Computed values

Task: estimate the r2SCAN ΔSCF on r2SCAN+rVV10 geometries result for an N atom (in H5N2Si; bonded to 2 H and N) of the adsorbed product of the step N-SiH2Cl* + N2H4 → N-SiH2(NHNH2)* + HCl (earlier: SiH2Cl2 binds at N-H and loses Cl as HCl) on (0001)-oriented β-Si$_{3}$N$_{4}$ with surface concentrations of 6.0 × 10¹⁴ NH$_{2}$/cm² and 6.0 × 10¹⁴ NH/cm² (coverage 0.67 per nm²) (remark: its lab check passed, but had no case like this; the product may have lower forms).
Answer: N 1s binding energy (referenced to the vacuum level of the adsorbate-free surface, calibrated to one measured line) 404.16 eV, nitrogen 1s core-electron binding energy shift (ΔCEBE) from the same level in the substrate 3.74 eV, initial-state contribution to the substrate-referenced nitrogen 1s binding-energy shift 2.25 eV and relaxation contribution to the N 1s chemical shift with respect to the substrate peak 1.49 eV

Q: What does PBEsol ΔSCF on r2SCAN+rVV10 geometries give for an N atom (bonded to 2 C and Si, and to In of the surface) of intact adsorbed SiMe3(NMe2) on bare bixbyite In2O3(111) (coverage 0.56 per nm²) (remark: its lab check passed, but had no case like this)?
A: The N 1s binding energy (referenced to the vacuum level of the adsorbate-free surface, calibrated to one measured line) is 404.73 eV.

Q: What does PBEsol ΔSCF on r2SCAN+rVV10 geometries give for an N atom (bonded to N and C, and to Zr of the surface) of intact adsorbed benzotriazole on clean m-ZrO$_{2}$(-111) (coverage 0.75 per nm²) (remark: its lab check passed, but had no case like this; less sure, as electrons probably drifted into a level that the hole pulls down)?
A: The N 1s binding energy (referenced to the vacuum level of the adsorbate-free surface, calibrated to one measured line) is 405.87 eV.

Q: What does r2SCAN ΔSCF on r2SCAN+rVV10 geometries give for an N atom (in C11H24N3Zr; bonded to 2 C and Zr) of reacted ZrCp(NMe2)3 (turned into C11H24N3Zr (with H from the slab, on Hf and O)) on hydroxylated monoclinic HfO$_{2}$(001) surface (7.6 bridging OH/nm²) (coverage 0.95 per nm²) (remark: its lab check passed, but had no case like this; other products may be lower)?
A: The N 1s binding energy (referenced to the vacuum level of the adsorbate-free surface, calibrated to one measured line) is 402.58 eV.

Q: What does PBEsol ΔSCF on r2SCAN+rVV10 geometries give for an N atom (in C2H6N; bonded to 2 C, and to Si of the surface) of reacted HfCp(NMe2)3 (split into C9H17FHfN2 (with F from the slab, with no bond to the surface) and C2H6N (on Si)) on F-terminated Si(100)-(2×1) (one F per dimer atom) (coverage 0.85 per nm²) (remark: its lab check passed, but had no case like this; other products may be lower)?
A: The N 1s binding energy (referenced to the vacuum level of the adsorbate-free surface, calibrated to one measured line) is 404.09 eV.

Q: What does PBEsol ΔSCF on r2SCAN+rVV10 geometries give for an N atom (bonded to 2 C and Sn, and to Ta of the surface; one of 2 alike) of intact adsorbed Sn(NMe2)4 on uncovered, distorted (100) face of TaN in its cubic phase (coverage 0.65 per nm²) (remark: its lab check passed, but had no case like this; the thin slab distorts; the surface is metastable, as it has a lower form; the slab is probably too thin, so it may be 0.4 eV off; at best metastable, as a reacted form is lower)?
A: The BE(N 1s) relative to the Fermi edge with single-line experimental calibration is 399.55 eV and the nitrogen 1s core-electron binding energy shift (ΔCEBE) from the same level in the substrate is 0.91 eV.

Task: estimate the RPBE ΔSCF on r2SCAN+rVV10 geometries result for an N atom (bonded to 2 C and Ti; one of 2 alike) of intact adsorbed Ti(NMe2)4 on bare TiSi$_{2}$ (001) substrate (C54 phase) (coverage 0.64 per nm²) (remark: its lab check passed, but had no case like this; the thin slab distorts; the surface is metastable, as it has a lower form; partly dissociated, with a bond stretched by over 18%).
Answer: BE(N 1s) relative to the Fermi edge with single-line experimental calibration 397.86 eV

Task: estimate the HSE06 ΔSCF result for an added N atom (bonded to 1 Ga at 1.91 Å, 2 Zn at 1.93 to 2.02 Å and 1 In at 2.09 Å; 2.2 Å into the amorphous InGaZnO4 from the interface) at an O vacancy with 2 N in place of 2 O beside it (charge 0; 1.3 Å into the amorphous InGaZnO4 from the interface) in a stack of amorphous SiO2 on amorphous InGaZnO4 (model 2) (remark: atoms' shifts narrowly missed their lab check; one small model of the interface; includes a wider rearrangement of the stack; atoms move off their sites).
Answer: N 1s core level to amorphous InGaZnO$_{4}$ VBM energy separation (calibrated to one measured peak) 394.50 eV